DFT results

1. TmCuGe (P6_3mc, #186): HSE06 density of states N(E) averaged over approximately EF ± 0.2 eV 0.092 states/eV per atom, electron spin polarization in an energy window around EF 14.33 %, largest single-site spin moment (m_max) 2.005 Bohr magnetons
2. Na2LiFeH6 (P-3m1, #164), ferromagnetic alignment: r²SCAN cell volume per atom 11 Å³ per atom
3. PbZnTe2 (R3m), -2% biaxial strain in the (0001) plane: LDA cell volume per atom 32 Å³ per atom
4. Li2AgAsI6 (R-3, #148): HSE06 calculated minimum direct energy gap 2.849 eV, reciprocal of the direction-averaged inverse hole effective mass 0.626 m_e
5. SrMg2La (Fm-3m, #225): SOGGA (remark: without LO-TO splitting) highest Γ-point phonon frequency 194 cm⁻¹
6. BaSnCl4 (P4/mmm): GW (G0W0@HSE06) calculated bandgap 4.6 eV
7. C26H17F2NO4 (P-1, #2): DD-r²SCANH calculated minimum direct energy gap 5.223 eV
8. LaCoSi (P4/nmm, #129): LDA formation energy -0.7 eV atom⁻¹